Relaxed structures from a DFT study of C on O's site next to Mg on Si's site in SiO2 (P3221)

They can include metastable forms and reference structures, such as a clean host or a free molecule. Learned potentials proposed many of the starting structures, and made any amorphous part.

A periodic cell (CMgO95Si47, net moment 2 μB), relaxed in r2SCAN:
144
Lattice="-12.2978 4.2601 0 -2.4596 -12.7802 0 7.3787 4.2601 10.8319" pbc="T T T"
Si -6.064 -10.544 0.027
Si -8.529 -6.26 0.019
Si -11.026 -2.056 0.039
Si -6.081 -2.019 0.01
O -2.102 -6.21 0.474
O -11.92 2.741 0.535
O -11.995 -5.992 0.601
O -7.06 -6.035 0.643
O -4.563 -1.895 0.567
O -9.544 -1.816 0.645
O -7.015 2.526 0.557
O -4.599 -10.375 0.673
O -4.593 -6.815 1.113
O -9.485 1.852 1.14
O -2.129 -11.013 1.187
O -9.541 -6.684 1.204
O -12.013 -2.578 1.198
O -7.057 -2.487 1.203
O -4.599 1.75 1.205
O -2.026 -2.449 1.293
Si -10.99 2.048 1.719
Si -3.587 -10.841 1.846
Si -1.231 -6.681 1.787
Si -6.027 -6.521 1.783
Si -11.02 -6.444 1.81
Si -8.539 -2.257 1.824
Si -3.59 -2.213 1.786
Si -6.083 2.033 1.775
O -11.672 0.714 2.155
O -1.751 -8.139 2.31
O -6.633 0.671 2.433
O -6.55 -7.866 2.493
O -11.519 -7.821 2.48
O -9.021 -3.634 2.504
O -1.565 0.519 2.486
O -3.899 -3.594 2.572
Mg -1.107 -3.846 2.742
O -3.65 -1 2.84
O -11.002 -5.293 2.945
O -5.892 -5.337 2.876
O 1.398 -1.129 2.936
O -6.049 3.19 2.899
O -1.435 -5.65 2.95
O -8.478 -1.115 2.962
O -3.606 -9.77 3.054
Si -7.493 -8.558 3.606
Si -2.635 -8.584 3.586
Si -10.042 -4.191 3.629
Si -4.982 -4.246 3.618
Si -2.473 -0.194 3.602
Si -7.549 0.032 3.599
Si -10.001 4.275 3.602
O -3.553 -7.419 4.231
O -5.939 -3.09 4.199
O -10.933 -2.976 4.222
O -1.561 -1.354 4.324
O 1.314 1.116 4.263
O -8.485 1.153 4.273
O -8.371 -7.432 4.352
O -3.149 0.851 4.607
O -4.079 3.395 4.612
O -6.575 -0.593 4.732
O -1.682 -9.143 4.773
O -9.156 -4.91 4.783
O -4.117 -4.9 4.804
O -0.562 -3.729 4.792
O -9.066 3.665 4.781
C 0.578 -4.456 4.942
Si -8.556 -6.256 5.445
Si -3.627 -6.318 5.411
Si 1.201 -6.136 5.408
Si -6.081 -1.984 5.375
Si 1.281 2.25 5.412
Si -8.534 2.286 5.42
Si -1.006 -2.274 5.526
Si -3.516 2.169 5.483
O -4.629 -1.751 6.047
O -9.613 -1.677 6.043
O -7.061 2.514 6.038
O 2.754 2.46 6.031
O -2.213 -6.073 6.133
O -7.118 -5.939 6.105
O 0.309 -1.682 6.204
O -2.161 2.65 6.207
O -4.684 -6.803 6.538
O -7.144 -2.504 6.477
O 0.266 -6.79 6.562
O -2.174 -2.578 6.572
O 2.783 -2.473 6.612
O -4.611 1.74 6.589
O 0.287 1.766 6.594
O -7.09 6.002 6.61
Si -6.108 -6.513 7.232
Si -3.639 -2.282 7.206
Si -8.59 -2.249 7.158
Si -6.075 2.002 7.214
Si 3.737 1.987 7.217
Si -1.168 -6.559 7.255
Si 1.354 -2.263 7.313
Si -1.142 2.024 7.292
O 3.186 -7.894 7.819
O -4.198 -3.656 7.813
O -6.607 0.612 7.836
O -1.71 0.614 7.836
O -1.641 -7.956 7.904
O 0.783 -3.651 7.903
O 3.223 0.612 7.888
O -4.197 4.89 7.868
O 3.824 -5.427 8.346
O -6.007 -5.426 8.422
O -1.063 -5.433 8.414
O -3.523 -1.182 8.374
O -6.036 3.122 8.379
O 3.77 3.13 8.359
O 1.409 -1.185 8.501
O -1.024 3.055 8.522
Si 2.256 -8.511 8.99
Si -5.088 -4.25 9.026
Si -7.564 -0.004 8.985
Si -2.611 -0.019 9.025
Si -0.144 -4.286 9.075
Si 2.324 0.003 9.081
Si -5.082 4.235 9.053
Si -0.115 4.255 9.091
O 3.738 -3.124 9.552
O 1.337 -7.369 9.661
O -1.098 -3.157 9.718
O -6.022 -3.099 9.659
O -3.565 1.087 9.692
O 1.333 1.132 9.672
O -1.067 5.423 9.654
O -5.988 5.376 9.767
O -4.084 -4.824 10.148
O 0.81 -4.882 10.237
O -6.655 -0.612 10.175
O -1.636 -0.629 10.159
O 3.278 -0.597 10.241
O -4.135 3.574 10.171
O 5.61 3.622 10.176
O 0.832 3.672 10.269
Si 3.774 -2.052 10.767
Si -6.09 -1.976 10.825
Si 6.304 2.329 10.831
Si -1.121 6.569 10.796

A periodic cell (CMgO95Si47, charge -1, net moment 1 μB), relaxed in r2SCAN:
144
Lattice="-12.2978 4.2601 0 -2.4596 -12.7802 0 7.3787 4.2601 10.8319" pbc="T T T"
Si -6.03 -10.496 0.02
Si -8.442 -6.307 0.046
Si -11.03 -2.068 0.017
Si -6.091 -2.04 0.008
Si -1.17 -1.952 0.008
O -6.933 -6.033 0.575
O -2.168 -6.001 0.621
O -4.59 -10.342 0.7
O -9.599 -1.8 0.702
O -4.675 -1.712 0.704
O -12.019 2.537 0.662
O -7.155 2.645 0.66
O -11.498 -5.782 0.762
Mg -13.322 -5.469 0.825
O -4.549 -6.884 1.14
O -12.064 -2.618 1.145
O -7.123 -2.562 1.136
O -9.573 1.749 1.128
O -4.681 1.847 1.116
O -2.193 -2.403 1.176
O -9.245 -6.901 1.317
O -2.128 -10.98 1.68
Si -5.998 -6.579 1.774
Si -1.214 -6.565 1.781
Si -8.555 -2.3 1.828
Si -3.652 -2.245 1.834
Si -11.014 2.004 1.804
Si -6.127 2.093 1.783
Si -10.753 -6.582 1.871
Si -3.65 -10.803 1.96
O -1.784 -8.012 2.326
O -11.464 -7.959 2.393
O -6.573 -7.928 2.439
O -4.111 -3.686 2.401
O 0.728 -3.659 2.402
O -6.647 0.686 2.39
O -9.066 -3.671 2.502
O -1.866 0.609 2.518
O -5.92 -5.469 2.952
O -1.127 -5.483 2.963
O 1.396 -1.177 2.994
O -8.438 -1.15 2.952
O -6.026 3.158 2.995
O -3.818 -9.604 3.095
O -3.651 -1.208 3.07
O -10.667 -5.678 3.234
Si -2.708 -8.563 3.606
Si -7.519 -8.492 3.623
Si -5.032 -4.288 3.589
Si -0.2 -4.296 3.559
Si -7.505 0.007 3.579
Si -9.945 4.256 3.571
Si -9.946 -4.33 3.69
Si -2.732 -0.035 3.692
O -11.071 -3.259 4.172
O -1.159 -3.161 4.181
O -5.982 -3.137 4.195
O -8.404 -7.311 4.274
O -3.474 -7.316 4.28
O -8.449 1.104 4.285
O 1.433 1.09 4.318
O -3.677 1.083 4.363
O -1.681 -9.18 4.69
O 0.73 -4.946 4.704
O -6.515 -0.624 4.691
O -8.99 3.637 4.725
O -4.112 -4.851 4.795
O -1.753 -0.662 4.82
O -4.136 3.645 4.787
O -8.955 -4.765 4.9
Si 1.233 -6.358 5.3
Si -1.193 -2.065 5.373
Si -6.052 -2.016 5.364
Si -8.498 2.271 5.403
Si 1.32 2.258 5.413
Si -8.497 -6.214 5.458
Si -3.593 -6.223 5.466
Si -3.639 2.267 5.459
O -9.545 -1.941 5.773
O 0.301 -1.856 5.933
O -7.039 2.534 6.035
O -7.041 -6.026 6.11
O -2.141 -5.971 6.118
O -4.61 -1.807 6.055
O -2.151 2.455 6.05
O 2.757 2.553 6.085
O -7.107 -2.504 6.482
O 0.306 -6.79 6.55
O -4.598 -6.728 6.63
O -2.148 -2.605 6.554
O 2.782 -2.443 6.576
O 0.312 1.823 6.604
O -7.073 6.049 6.589
O -4.594 1.843 6.684
Si -8.608 -2.286 7.038
Si 1.288 -2.252 7.145
Si -1.123 -6.519 7.248
Si -3.59 -2.294 7.216
Si -6.094 2.02 7.244
Si -1.154 2.028 7.247
Si 3.764 2.021 7.232
Si -6.056 -6.486 7.298
O 3.197 -7.882 7.8
O 0.806 -3.622 7.838
O -6.631 0.623 7.789
O -1.659 -7.9 7.879
O -4.11 -3.649 7.907
O 3.257 0.622 7.855
O 3.582 -5.263 8.001
O -1.595 0.656 7.963
O -4.116 4.91 7.957
O 1.259 -1.059 8.234
O -3.443 -1.142 8.326
O -0.992 -5.432 8.428
O -6.043 -5.336 8.424
O -6.057 3.147 8.408
O 3.827 3.125 8.411
O -1.151 3.21 8.357
Si -7.464 -0.341 8.819
Si 2.31 -8.485 9.007
Si -0.074 -4.253 9.035
Si -5.191 -4.092 9.037
Si 2.32 -0.09 8.964
Si -0.177 4.305 9.033
Si -2.551 -0.041 9.076
Si -5.095 4.258 9.071
O -6.219 -2.886 9.31
O 1.378 -7.355 9.676
O -1.038 -3.139 9.68
C -6.423 -1.53 9.666
O -3.528 1.091 9.686
O -6.028 5.397 9.727
O -1.046 5.515 9.661
O 1.491 1.041 9.759
O 4.143 -3.546 9.881
O 3.251 -0.986 9.93
O 5.732 3.675 10.144
O 0.907 -4.83 10.179
O -1.624 -0.671 10.242
O -4.189 3.58 10.229
O 0.723 3.571 10.161
O -4.321 -4.761 10.254
Si 3.832 -2.241 10.758
Si -1.227 6.642 10.824
